Calculated properties

Compound, Symmetry, System, Theory, Remark, Result
the aqueous equilibrium [In(C2H4NO2)(H2O)4]²⁺ ⇌ [In(C2H4NO2)(OH)(H2O)3]⁺ + H⁺, -, "ligand, in any protonation state: glycinate", PBE0-D3(BJ)/SMD//B3LYP-D4 with 12 explicit outer waters, the same calculation in ωB97M-V/SMD missed its lab check; the method's mean absolute error on like measurements is 2.2 log units, pKa at 25 °C 2.9
beta-Si3N4, P63/m, "C on N's site, 2c (on the threefold axis) N site, neutral, 1 unpaired electron, 1e20 defects/cm³, averaged over directions", PBEsol (partly with r2SCAN force constants) + T-matrix and Boltzmann transport, the same calculation in r2SCAN missed its lab check; leaves out scattering by the defect's spin or reorientation; this method makes the pure crystal's conductivity far too high, lattice thermal conductivity at 300 K (free paths limited by boundaries to 20 nm) 21.6 W/(m K); lattice thermal conductivity at 300 K (free paths limited by boundaries to 100 nm) 51.6 W/(m K); lattice thermal conductivity at 300 K (free paths limited by boundaries to 1000 nm) 102 W/(m K)